Task: estimate the r2SCAN result for a (10-11)-oriented surface of Cu2Cd2In (space group P-3m1).
Answer: surface formation energy 0.88 J m-2

Task: estimate the r2SCAN result for a (103)-oriented surface of LaNi2GeSb (space group P4/nmm) (NSP calculation).
Answer: surface formation energy 1.17 J m-2

Q: What does r²SCAN+rVV10 give for a (11-23)-oriented surface of Mg2Ga2SeS4 (space group P3m1) (remark: perhaps lowered by a distortion)?
A: The surface formation energy is 0.70 J m-2.

Q: What does r²SCAN+rVV10 give for a (116)-oriented surface of Be2SnSiAs4 (space group I-4)?
A: The surface formation energy is 1.14 J m-2.

Q: What does r2SCAN give for a (112)-oriented surface of TiCoSi (space group Pnma)?
A: The surface formation energy is 2.39 J m-2.

Q: What does r2SCAN give for a (0001)-oriented surface of MoGe2 (space group P6222)?
A: The surface formation energy is 1.38 J m-2.

Task: estimate the r2SCAN result for the (11-22) surface of MnFeAs (space group P-62m).
Answer: surface formation energy 1.09 J m-2

Q: What does r²SCAN+rVV10 give for a (110)-oriented surface of Sr3Ga2O6 (space group P1)?
A: The surface formation energy is 1.23 J m-2.

Task: estimate the r2SCAN result for the (10-10) surface of LaGd2Ni9 (space group R-3m).
Answer: surface formation energy 1.70 J m-2

Q: What does r2SCAN give for a (10-10)-oriented surface of Ta2Nb (space group P-3m1)?
A: The surface formation energy is 2.76 J m-2.

Q: What does PBEsol give for a (301)-oriented surface of LuPt2Si (space group Pnma)?
A: The surface formation energy is 1.77 J m-2.

Task: estimate the r²SCAN+rVV10 result for a (100)-oriented surface of CaMg3O4 (space group Pm-3m).
Answer: surface formation energy 0.93 J m-2

Task: estimate the r2SCAN result for a (011)-oriented surface of Ba3Ge2B6O16 (space group P-1).
Answer: surface formation energy 0.63 J m-2

Q: What does r2SCAN give for a (013)-oriented surface of YCu6Al6 (space group Immm)?
A: The surface formation energy is 1.69 J m-2.

Task: estimate the r2SCAN result for a (01-12)-oriented surface of Ca2YBiO6 (space group R3) (remark: may be polar).
Answer: surface formation energy 1.25 J m-2

Task: estimate the r2SCAN result for a (101)-oriented surface of VO (space group Pmmn).
Answer: surface formation energy 1.40 J m-2